DFT results

[ωB97X-D3(BJ)] product complex formed when Hf(N(CH3)2)4 is protonolyzed by CH3OH in the gas phase to Hf(N(CH3)2)3(CH3O) and HN(CH3)2, singlet: separation of the hydrogen and nitrogen atoms between which the reaction forms a bond = 1.02 angstrom, H-N Mayer bond order (bond formed by the reaction) = 0.95
[ωB97X-D3(BJ)] transition state of the gas-phase protolysis Ta(N(CH3)2)5 + N2H4 → Ta(N(CH3)2)4(NH2NH) + HN(CH3)2, singlet path: r(H–N) for the bond being formed = 1.34 angstrom, BO_Mayer(H–N) of the forming bond = 0.37